Simulation summary

1. CaZn₃Ga intermetallic [I4mm], lead incorporated on the gallium sublattice (PbGa), 1 in 5: AM05 DOS within ~0.4 eV of EF 0.392 states/eV per atom
2. Mg₈AuAl₂ intermetallic [Immm]: PBEsol DOS within ~0.4 eV of EF 0.356 states/eV per atom
3. TiAl₃ (titanium trialuminide) [I4/mmm], indium incorporated on the aluminum sublattice (InAl) (site 3 of 5), 4.17% In: PBEsol DOS within ~0.4 eV of EF 0.394 states/eV per atom
4. Ca6Ag16N [Im-3m], neutral Ag interstitial, 46-atom cell: vdW-DF-cx DOS within ~0.4 eV of EF 0.364 states/eV per atom
5. Mo2NiAl5 [P4/mmm]: MS-B86bl DOS within ~0.4 eV of EF 0.640 states/eV per atom
6. Mg2NiCu [Fm-3m]: PBEsol+SOC DOS within ~0.4 eV of EF 0.441 states/eV per atom
7. zirconium tantalum sulfide Zr₃TaS₈ [R-3m], neutral vacancy on the sulfur sublattice (VS) (next to 1 Ta and 2 Zr), 24-atom cell: rVV10 DOS within ~0.4 eV of EF 0.441 states/eV per atom
8. MoPt5 [P-62m]: MGGAC DOS within ~0.4 eV of EF 0.962 states/eV per atom